Computed values

We ran r²SCAN+rVV10 on Cs2AgSbCl6 double perovskite in Fm-3m and found that its density is 3.93 g/cc, its energy above the lowest-energy combination of other phases is -14 meV/atom and its E_coh per atom is 3.13 eV per atom. When KC2 in P63/mmc is calculated with r²SCAN+rVV10, the density is 1.48 g/cc, the energy above the lowest-energy combination of other phases is 7 meV/atom, the E_coh per atom is 5.47 eV per atom and the DOS at E_F is 0.39 per eV per atom. When (111)-oriented silicon with a mixed monolayer (⅓ OH, ⅔ H) under an applied strain of +2% is calculated with DFT (PBEsol), the grafting energy (ΔE_graft) is -0.154 eV per site. When a ThNi2Ge2(103) slab in I4/mmm, #139 is calculated with DFT (r2SCAN), the r²SCAN adsorption energy E_ads of molecularly adsorbed H2 is -0.18 eV. We ran DFT (r2SCAN) on orthorhombic ScRuSi and found that its density is 6.04 g/cc, its energy above the lowest-energy combination of other phases is 32 meV/atom, its E_coh per atom is 5.93 eV per atom and its DOS at E_F is 0.81 per eV per atom. When SrTaAsO6 in P312, #149 is calculated with DFT (PBE), the formation energy per atom is -2.33 eV per atom. We ran learned potential, on a structure that it relaxed and DFT didn't on a Nd2Cu2Cd(201) slab in P4/mbm, #127 and found that its E_ads(H) (MLIP relaxation and energy) is -0.71 eV, its ΔE_ads of CH3 (ML potential for both geometry optimisation and energy) is 0.14 eV and its ΔE_H* − ΔE_CH3* (ML potential, structure optimized with the same potential) is -0.86 eV. When KCu5Te3 in P3m1, #156 is calculated with r²SCAN+rVV10, the density is 6.33 g/cc, the E_coh per atom is 3.38 eV per atom and the DOS at E_F is 0.143 per eV per atom. We ran DFT (r2SCAN) on EuCuSF in P4/nmm and found that its calculated band gap E_g is 0.37 eV. When Si: silicon with 4 C added, structure 827dd1 is calculated with PBEsol, the energy change from the start is -6.17 eV. We ran DFT (r2SCAN) on a TbCo2Si2(103) slab in I4/mmm, #139 (without spin polarization) and found that its surface energy σ is 1.93 J/m². We ran DFT (r2SCAN) on Ba4Bi2Sb2O11 in Pm and found that its formation energy per atom is -2.16 eV per atom.